DFT results

Q: What does HSE06 give for K2PbZrTe4 [P2/m]?
A: The calculated largest E_g near the Fermi energy is 0.770 eV and the calculated E_LUMO − E_HOMO is 0.770 eV.

Task: estimate the r²SCAN result for Cu₂MgGeSe₄ [I4̄2m].
Answer: length of lattice vector a 5.720 Å and c 11.06 Å

Q: What does r2SCAN+D3(BJ)-ATM give for an yttrium-on-strontium substitution (Y_Sr) in SrSiO₃ [Pm3̄m] (substituted fraction x = 1/8) (remark: doubtful)?
A: The net spin magnetization integrated over the cell is 0.407 μB and the maximum spin magnetic moment on a single atom is 0.025 μB.

Task: estimate the r²SCAN result for an iridium-on-silicon substitution (Ir_Si) in fluorite-type CoSi₂ (substituted fraction x = 1/32).
Answer: length of lattice vector a 5.327 Å, average bond length at the dopant site (4 nearest neighbors) 2.339 Å and per-atom volume change ΔV/V_0 0.693 %

Q: What does HSE06 give for neutral tellurium on the zinc site (Te_Zn) in ZnBeTe₂ [P3m1] (supercell size: 36 atoms)?
A: The calculated largest E_g near the Fermi energy is 1.229 eV and the calculated E_LUMO − E_HOMO is 1.229 eV.

Q: What does r2SCAN+D3(BJ)-ATM+SOC give for a neutral Pt vacancy in ZrPtSi2 [P21/m] (32-atom cell)?
A: The electronic DOS in a window of about ±0.4 eV centered on the Fermi energy is 0.275 states/eV per atom.

Q: What does r2SCAN+D3(BJ) give for a sheet of BiTe2 [C2/m] (2 layers) (remark: doubtful)?
A: The electron affinity χ is 3.88 eV.

Q: What does PBEsol give for a slab cut parallel to the (010) plane of TaHf₅C₆ (t_film ≈ 15 Å, surface ∥ parent {110}_cubic, outermost C → Ge)?
A: The electron work function is 4.87 eV.

Q: What does PBEsol give for a silver-on-zinc substitution (Ag_Zn) (11-fold site) in Zn₆Pt₄La [P6̄m2] (substituted fraction x = 1/18)?
A: The energy of substitution is 0.90 eV.

Q: What does PBEsol give for the (110) face of GaRhFeRu [F4̄3m] (8.4 Å slab)?
A: The magnetic moment per atom is 0.92 μB per atom.

Task: estimate the SevenNet-0 (machine-learned potential) result for a tantalum-on-titanium substitution (Ta_Ti) (site 1 of 2) in Ti₃GeO₈ [P4̄m2] (substituted fraction x = 1/12).
Answer: energy of substitution 0.36 eV

Task: estimate the r²SCAN result for neutral titanium on the iron site (Ti_Fe) (site 2 of 3) in PdFe₃Ti₄ [P4/mmm] (supercell size: 32 atoms) (remark: doubtful: the result may have an error that comes from the set-up or the analysis).
Answer: mean radial displacement of the defect's first coordination shell (positive outward) 0.040 Å

Task: estimate the HSE06+D3(BJ) result for V₂SeS₃H₂ [Pm].
Answer: calculated band gap E_g 1.46 eV

Q: What does LDA give for the (110) surface of ZrTiSi4 [Pmma] (7.6 Å film)?
A: The calculated band gap E_g is 0.00 eV.

Task: estimate the LDA result for the (010) face of ordered LiBr₀.₅I₀.₅ [Cm] (4.3 Å slab).
Answer: electron affinity χ 1.86 eV

Q: What does r²SCAN give for the (110) face of AlPt₅ [P4/mmm] (7.9 Å slab)?
A: The electron work function is 5.35 eV.

Q: What does PBEsol give for ThPo₂Br₂ [C2/m]?
A: The bulk modulus B_0 is 25 GPa.

Q: What does HISS give for a slab cut parallel to the (010) plane of AgCaGe₂ (ca. 8 Å thick, in the ordered crystal's own setting, outermost Ag sites occupied by Cd)?
A: The electronic DOS in a window of about ±0.2 eV centered on the Fermi energy is 0.201 states/eV per atom.

Q: What does r²SCAN give for Na3Sr3AsPSb [P-6]?
A: The heat of formation is -1.02 eV atom⁻¹.

Q: What does MACE-MPA-0 (machine-learned potential) give for α-Bi₂Rh?
A: The heat of formation is -0.22 eV atom⁻¹.

Task: estimate the SevenNet-l3i5 (machine-learned potential) result for the (100) face of Al₂Zn₂Sm [I4/mmm] (8.3 Å slab) (remark: not the ground state).
Answer: specific surface energy 1.00 J m⁻²

Task: estimate the HSE06 result for Li3Hg2In3Se3S5 [P1].
Answer: G_VRH 17.15 GPa, Young's modulus E in the Hill approximation 45.18 GPa, ΔH_mix relative to Li₃Hg₂In₃Se₈ (P4̄) and Li₃Hg₂In₃S₈ (P4̄) 6.919 meV atom⁻¹, Poisson's ratio (Hill) 0.317, polycrystalline P-wave velocity 3.630 km/s and aggregate shear-wave velocity V_S 1.877 km/s

Q: What does LAK give for neutral aluminum on the arsenic site (Al_As) (site 2 of 3) in Al₅GaPAs₅ [R3] (supercell size: 24 atoms)?
A: The calculated largest E_g near the Fermi energy is 1.016 eV and the calculated E_LUMO − E_HOMO is 0.000 eV.

Task: estimate the PBEsol0 result for Bi₂Sr₂KRb [P4mm].
Answer: calculated band gap E_g 1.68 eV